Calculated properties

According to optB86b-vdW, a (100) slab of calcium magnesium germanide (CaMgGe) (#62) (7.4 Å thin film) has a calculated band gap of 0.00 eV.
At the WC level, a (001) slab of Au-Al compound Au2Al (thickness ≈ 11 Å) shows a work function of 4.67 eV.
According to DFT-r2SCAN, BaSrIrBiO6 (#1) has a bulk modulus of 135 GPa.
According to AM05, the Ta-Mo-Co-Pt compound TaMoCo5Pt (#38) (remark: doubtful: it includes the strain energy of another functional's geometry) has a formation energy of -0.25 eV per atom.
At the HISS level, the Ti-V-Mn compound Ti2V2Mn (#139) shows a calculated band gap of 0.00 eV.
At the HISS level, the (100) surface of K2CN2 (C2/m) (8.1 Å film) shows an electron affinity of 0.99 eV.
At the DFT-HSE06 level, Al substituting for Cd in Mg2CdZnTe4 (Amm2) (1 in 4) (remark: doubtful) shows a substitution energy of 1.36 eV.
According to DFT-HSE06, the (11-20) surface of MgCdSTe (R3m) (6.5 Å film) has an ionization energy of 6.01 eV.
According to DFT-HSE06, a neutral Hg-site vacancy in cesium sodium mercury telluride (CsNaHgTe2) (#12) (relative to the pure elements, supercell of 30 atoms) (remark: doubtful: it includes the strain energy of another functional's geometry) has a formation energy of 2.11 eV.
According to HSE12, the (100) surface of MgZnO2 (Pmma) (10.6 Å film) has an ionization energy of 6.35 eV.
At the DD-RSH-CAM level, Ir replacing Cu in CuBC4N4 (#215) (1-in-4 replacement) shows a calculated widest gap near the Fermi level of 5.574 eV and a calculated gap between filled and empty levels of 5.574 eV.
According to MACE-MPA-0 (machine-learned potential), a neutral W vacancy (next to 6 Se) in W3VS4Se4 (P3m1) (36-atom cell, from the pure elements) (remark: doubtful: it includes the strain energy of another functional's geometry) has a formation energy of 2.88 eV.
At the rMS-RPBEl level, Al2MoW4 (R-3m) (remark: doubtful: it includes the strain energy of another functional's geometry) shows an energy of mixing from Al2W5 and Al2Mo5 in the R-3m structure of -27.55 meV/atom.
According to PET-OMAD-S (machine-learned potential), iridium telluride (Ir3Te2) (#155) has a volume of 19.9 Å³ per atom.
At the HSE03 level, a (10-11) slab of Yb-Hg compound YbHg2 (#191) (10.6 Å thin film) shows a calculated band gap of 0.00 eV.
According to r²SCAN+rVV10, a (100) slab of Ru-Rh-Ni compound RuRhNi2 (#119) (7.2 Å thin film) has a work function of 5.12 eV.
At the DFT-r2SCAN level, the (100) surface of Sc2Pd2Ga (Immm) (4.3 Å film) shows a calculated band gap of 0.00 eV.
At the r²SCAN+rVV10 level, an atomically thin sheet of orthorhombic GeS (#62) (4 layers thick) shows a cleavage energy of 0.49 J/m².
According to DFT-PBEsol, a neutral O-site vacancy in Fe3H4O2F8 (#12) (cell size N_atoms = 34) (remark: not the ground state) has a density of states within about 0.4 eV of the Fermi level of 0.406 states/eV per atom, a spin polarisation near the Fermi level of -96.48 %, a net spin moment of the cell of 28 μB and a largest spin moment on one atom of 3.941 μB.
According to DFT-r2SCAN, a neutral Cu-on-U antisite in U-Cu compound UCu5 (#216) (cell size N_atoms = 24) (remark: doubtful: the cells may be in different spin or electronic states, so their differences needn't come from the stated change) has a net spin moment of the cell of 7.356 μB.
At the rSCAN level, Sb substituting for Ga (site 1 of 2) in hexagonal Ga2S3 (P61) (1 in 12) (remark: doubtful: it includes the strain energy of another functional's geometry) shows a substitution energy of 2.23 eV.
According to DFT-r2SCAN, W6PCl17 (#44) (remark: doubtful: a missing or small moment may come from starting with too little spin, or none) has a calculated widest gap near the Fermi level of 0.373 eV and a calculated gap between filled and empty levels of 0.000 eV.
According to DFT-r2SCAN, barium tantalum arsenide (Ba2TaAs3) (#63) has a formation energy of -1.11 eV per atom.
According to HSE03, the (110) surface of wolframite-type ScTaO4 (P2/c) (11.0 Å film) has a calculated smallest direct gap of 4.648 eV.
According to DFT-HSE06, a (110) slab of tin germanide (SnGe3) (#122) (4.2 Å film with H-terminated surfaces) has an ionization energy of 5.22 eV.
At the PBEsol+DMFT level, a neutral Ge-site vacancy in titanium ruthenium iron germanide (TiRuFeGe) (#216) (cell size N_atoms = 32) shows a largest lasting moment of a d shell in the paramagnet of 0.686 μB and a largest instantaneous moment of a d shell of 1.838 μB.
According to DFT-PBEsol, Zr replacing vanadium in spinel Mg2VO4 (1-in-4 replacement) has a density of states within about 0.4 eV of the Fermi level of 0.284 states/eV per atom, a spin polarisation near the Fermi level of 99.17 %, a net spin moment of the cell of 3 μB and a largest spin moment on one atom of 0.899 μB.
According to DFT-r2SCAN, a neutral S-on-Pb antisite (site 2 of 3) in Pb3SnSSe3 (#1) (relative to the pure elements, supercell of 32 atoms) has a formation energy of 2.25 eV.
At the DFT-PBEsol level, a (001) slab of Mg-Pd-Sn compound Mg2Pd4Sn3 (#12) (9.1 Å thin film) shows a work function of 4.68 eV.
At the vdW-DF2 level, CuInTeS (P1) shows a volume of 28.9 Å³ per atom.
According to PET-OMAD-S (machine-learned potential), Pb substituting for In (site 3 of 3) in Ba2Ag3In4Ga (C222) (1 in 12) has a substitution energy of 0.11 eV.
According to DFT-PBEsol, MgScCu4 (F-43m) has a formation energy of -0.23 eV per atom.